Computed values

| Compound | Space group | Case | Theory | Remark | Result |
|---|---|---|---|---|---|
| FeLiP | P4/nmm | +1.5% strain applied along the [001] axis | r2SCAN meta-GGA | - | lowest q = 0 optical phonon frequency ν$_{opt}$ (minus sign if imaginary) 244.4 cm^-1 |
| Mo$_{4}$S$_{6}$SeTe | Pm | - | DFT-LDA | - | theoretical lowest direct bandgap 1.125 eV |
| AgMg2GaSe4 | Pmn21 | +1.2% biaxial strain in the (010) plane | r2SCAN meta-GGA | - | theoretical band-gap energy 2.0 eV |
| CuRhTi$_{2}$ | P4/mmm | - | WC | - | mean density of states in a window of roughly ±0.2 eV centred on E$_{F}$ 1.174 states/eV per atom; Fermi velocity averaged over the Fermi surface 2.062 10⁵ m/s |
| C$_{2}$CrTa | P4/mmm | - | DFT (PBEsol) | - | net magnetic moment μ 0.5 μB per atom |
| LiSbTe$_{2}$ | R-3m | - | DFT (PBE) | - | electron effective mass m* 0.15 mₑ |
| MoO$_{12}$W$_{3}$ | P4/mmm | - | DFT (PBEsol) | - | formation energy -2.1 eV per atom |
| AlB$_{3}$N$_{2}$P$_{2}$ | P3m1 | - | HSE06 hybrid DFT | - | theoretical band-gap energy 1.5 eV |
| B$_{2}$FeNi | Pmc2$_{1}$ | +0.8% strain applied along the [010] axis | PET-OMat-S (machine-learned potential) | - | volume per atom 8 Å³/atom |
| ZrS2 | I41/amd | - | GFN1-xTB (tight binding) | doubtful: it relaxed to a cell whose proportions differ from the given one's by over 8% | relative total energy (Fm-3m phase taken as zero) -47.32 meV per atom |
| B2 MnZn | Pm-3m | +1.6% biaxial strain in the (001) plane | optB88-vdW | - | net magnetic moment μ 0.0 μB per atom |
| CTe3O | Cm | - | rev-vdW-DF2 | - | volume per atom 22 Å³/atom |
| La$_{4}$O$_{9}$Y$_{2}$ | C2/m | - | r2SCAN meta-GGA | - | a 13.73 angstrom; lattice parameter b 3.848 angstrom; cell parameter along the c axis 8.976 angstrom; density 6.311 g/cm³; mean NN distance 2.330 angstrom; conventional unit-cell parameter β 103.1 deg |
| Ag$_{3}$AuIn$_{4}$ | P3m1 | +0.8% strain applied along the [0001] axis | CHGNet 0.3.0 (machine-learned potential) | - | E$_{strain}$ 0.062 meV per atom; uniaxial stress (tension positive) 0.123 GPa |
| wurtzite indium(III) phosphide | - | (0001) in-plane biaxial strain of +1% | DFT (PBEsol) | - | out-of-plane strain normal to (0001) -0.555 % |
| GaSbTe$_{3}$ | R3m | - | DFT-LDA | without LO-TO splitting | ω$_{max}$(Γ) 173 cm^-1 |